DFT results

Q: What does HSE06//r2SCAN+rVV10 give for restructured a-Si3N4 with NH2 and NH groups after adsorption of 1.7 HF molecules per nm² (surface area of 1.16 nm² per cell) (remark: a rebuilt layer, which a real surface needn't reach; one patch of a glass that a learned potential made)?
A: The vacuum-referenced VBM of the slab's upper half is -5.63 eV and the E_LUMO − E_vac for the upper half of the slab is -0.68 eV.

Task: estimate the r2SCAN+rVV10 result for AlN(10-10), with one OH on each top Al and one H on each top N, after adsorbing 6.5 HF per nm² (surface area of 0.93 nm² per cell) (remark: a rebuilt layer, which a real surface needn't reach; the starting surface has a lower form).
Answer: vacuum-referenced VBM of the slab's upper half -5.49 eV and E_LUMO − E_vac for the upper half of the slab -0.70 eV

Q: What does r2SCAN+rVV10 give for a rearranged form of bare monoclinic HfO2(001), after adsorbing 11.4 HCl per nm² (1.05 nm² cell) (remark: a rebuilt layer, which a real surface needn't reach)?
A: The vacuum-referenced VBM of the slab's upper half is -8.25 eV and the E_LUMO − E_vac for the upper half of the slab is -3.61 eV.